A Zn atom (bonded to 4 O at 1.88 to 2.09 Å) in a-InGaZnO4 cooled at a rate of 270 × 10¹² K/s (pristine, quenched model 2) was studied in r²SCAN with semicore states (remark: such values missed their lab check; a learned potential made the glass), where its quadrupole coupling C_Q of ⁶⁷Zn equals -28.9 MHz.